DFT results

Calculations on the vacancy-hafnium pair (V$_{Al}$–Hf$_{Al}$) in α-aluminum(III) oxide (charge +1, spin 3/2, about C1 symmetry, nucleus: O with 3 Al at 1.84 to 2.00 Å, 3.06 Å from the atom with the most spin) with HSE06 (remark: the ground state is unsure) yield a net p spin on the atom (in its PAW sphere) of 0.608 electrons.
Calculations on the yttrium-lanthanum pair (Y$_{Hf}$–La$_{Hf}$) in ordered Hf$_{0.5}$Zr$_{0.5}$O$_2$ in Pc (polar orthorhombic phase, Hf and Zr in alternate (001) planes, charge -1, spin 1/2, about C1 symmetry, nucleus: O with 2 Hf at 2.05 to 2.14 Å and 1 Zr at 2.16 Å, 4.58 Å from the atom with the most spin) with HSE06 (remark: this charge is never the stable one) yield a net p spin on the atom (in its PAW sphere) of 0.020 electrons.